Simulation summary

DFT-PBE predicts that a neutral N interstitial in Pt4GeSi3 (Pmc21) (32-atom cell) has a DOS near E_F (about ±0.4 eV) of 0.237 states/eV per atom.

revPBE gives NbTi5N6 (#164) a DOS near E_F (about ±0.4 eV) of 0.435 states/eV per atom.